{"formula": "Co3TaLi4O8", "sg": "R-3m", "xc": "r2SCAN", "remark": "doubtful: it includes the strain energy of another functional's geometry", "E_f [eV/atom]": -2.05}
{"formula": "rhombohedral graphite (C)", "sg": "R-3m", "case": "-1% biaxial strain in the (0001) plane", "measured": "unstrained C (diamond, Fd-3m): band gap 5.33 eV (indirect)", "xc": "r2SCAN+rVV10", "computed band gap [eV]": 0.00}
{"formula": "cubic distrontium silicide", "xc": "BLYP+D3(BJ)", "computed band gap [eV]": 0.91}
{"formula": "Na3As-type trisodium antimonide", "case": "(11-20) biaxial strain, ε = -2.4%", "xc": "SevenNet-l3i5 (machine-learned potential)", "E_strain [meV/atom]": 4.269, "mean in-plane stress σ_∥ (positive = tensile) [GPa]": -1.004}
{"formula": "InBiSe3", "case": "isolated sheet", "xc": "LDA", "remark": "doubtful", "IP [eV]": 5.93}
{"formula": "MoF", "sg": "Fm-3m", "case": "pressure: 10 GPa", "xc": "LDA", "electronic density of states near the Fermi level (within about 0.2 eV) [states/eV per atom]": 1.523, "mean Fermi speed [10⁵ m/s]": 3.600}
{"formula": "Al2Ag2SeS3", "sg": "C2", "case": "+3% biaxial strain in (001), no Poisson relaxation", "xc": "LDA", "computed band gap [eV]": 1.28}
{"formula": "Cr4Ba3O9", "sg": "R-3", "xc": "PBE+U", "maximum spin magnetic moment on a single atom [Bohr magnetons]": 2.910}